At the r²SCAN level, Sc₃In₃AlGaN₈ (P2/m) shows an ε_s of 61.